Computed values

Within r2SCAN+rVV10, Fm-3m NbN(100) on P-3m1 Sb2Te(0001) is found to have a work of separation of 0.802 J/m², a shortest distance across of 2.89 Å and a contact potential of -1.27 eV.
Within r2SCAN+rVV10 with HSE06 band edges, a trigonal MgI$_{2}$(0001)/SnSe(100) [Pnma] junction is found to have a valence offset (film less substrate) of -2.02 eV and a conduction offset (film less substrate) of 1.13 eV.
Fm-3m LiI(100) on P-62m CaAgP(10-10) was studied in r2SCAN+rVV10 with HSE06 band edges, where its valence offset (film less substrate) equals -3.36 eV and its conduction offset (film less substrate) equals 1.46 eV.
Within r2SCAN+rVV10 with HSE06 band edges, a film of Ta(110) on MgAl$_{2}$O$_{4}$(001) is found to have an electron barrier of 2.93 eV.